## Nb4GaTe6Se2 (Imm2, no. 44)
HSE results
electronic density of states near the Fermi level (within about 0.4 eV): 0.257 states/eV per atom